m-HfO₂, Ir replacing Hf, charge -2, spin 1/2, about C1 symmetry, nucleus: Ir with 4 O at 1.93 to 2.08 Å and 1 Hf at 2.85 Å, part of the defect and with the most spin
functional: DD-PBE0 on HSE06 geometries
remark: transition-metal guests' couplings missed their lab check; this charge is never the stable one; much of the isotropic part may be the PAW potential's error; the PAW potential made test molecules' isotropic parts too large; the orbital term is left out, and may be large; the isotropic part lacks core polarization
¹⁹³Ir isotropic hyperfine coupling constant A_iso: -45.6 MHz

tetragonal GeO₂, Ir replacing Ge, charge +1, spin 1, about D2h symmetry, nucleus: Ir with 6 O at 1.92 to 1.93 Å, part of the defect and with the most spin
functional: DD-PBE0 on HSE06 geometries
remark: transition-metal guests' couplings missed their lab check; much of the isotropic part may be the PAW potential's error; the PAW potential made test molecules' isotropic parts too large; the orbital term is left out, and may be large; the isotropic part lacks core polarization
¹⁹³Ir isotropic hyperfine coupling constant A_iso: -86.0 MHz

wurtzite AlN, Ir replacing Al, charge -1, spin 3/2, about C3v symmetry, nucleus: Ir with 4 N at 2.10 to 2.14 Å, part of the defect and with the most spin
functional: PBEsol on HSE06 geometries
remark: transition-metal guests' couplings missed their lab check; much of the isotropic part may be the PAW potential's error; the PAW potential made test molecules' isotropic parts too large; the orbital term is left out, and may be large; the isotropic part lacks core polarization
¹⁹³Ir isotropic hyperfine coupling constant A_iso: -28.3 MHz

cassiterite (SnO₂), Ir replacing Sn, charge +2, spin 1/2, about D2h symmetry, nucleus: Ir with 6 O at 1.87 to 1.95 Å, part of the defect and with the most spin
functional: DD-PBE0 on HSE06 geometries
remark: transition-metal guests' couplings missed their lab check; much of the isotropic part may be the PAW potential's error; the PAW potential made test molecules' isotropic parts too large; the orbital term is left out, and may be large; the isotropic part lacks core polarization
¹⁹³Ir isotropic hyperfine coupling constant A_iso: -92.6 MHz

β-Si₃N₄ (#176), Ir replacing Si, charge 0, spin 1/2, about Cs symmetry, nucleus: Ir with 5 N at 1.86 to 2.49 Å, part of the defect and with the most spin
functional: DD-PBE0 on HSE06 geometries
remark: transition-metal guests' couplings missed their lab check; much of the isotropic part may be the PAW potential's error; the PAW potential made test molecules' isotropic parts too large; the orbital term is left out, and may be large; the isotropic part lacks core polarization
¹⁹³Ir isotropic hyperfine coupling constant A_iso: -55.2 MHz